At the r2SCAN level, PrCo4B in P6/mmm shows a modulus of rigidity of 70 GPa and an E-modulus of 182 GPa. At the r2SCAN level, scandium platinum silicide (ScPt5Si) in P4/mmm shows a modulus of rigidity of 92 GPa and an E-modulus of 243 GPa. According to r2SCAN, SrCu2GeS4 in I-42m has a modulus of rigidity of 20 GPa and an E-modulus of 55 GPa. At the r2SCAN level, Y2Si3O3N4 in P-42_1m shows a modulus of rigidity of 102 GPa and an E-modulus of 255 GPa. According to r2SCAN+U, Rb7Na4Ce4CuF24 in P1 has a modulus of rigidity of 13 GPa and an E-modulus of 34 GPa. According to r2SCAN, sodium hafnium nitride (NaHf3N4) in Cmmm has a modulus of rigidity of 171 GPa and an E-modulus of 409 GPa. At the r2SCAN level, LiCa3SbO6 in R-3c shows a modulus of rigidity of 56 GPa and an E-modulus of 142 GPa. At the r2SCAN level, Zr2Pt in I4/mcm shows a modulus of rigidity of 27 GPa and an E-modulus of 75 GPa. At the r2SCAN level, intermetallic LiRhBi in P4/nmm shows a modulus of rigidity of 21 GPa and an E-modulus of 56 GPa. At the r2SCAN+rVV10 level, holmium zirconium antimonide (HoZrSb) in I4/mmm shows a modulus of rigidity of 45 GPa and an E-modulus of 115 GPa. At the r2SCAN+rVV10 level, BaCa2I6 in P-31m shows a modulus of rigidity of 6 GPa and an E-modulus of 17 GPa. According to r2SCAN, Ti4NH in I41md has a modulus of rigidity of 78 GPa and an E-modulus of 201 GPa.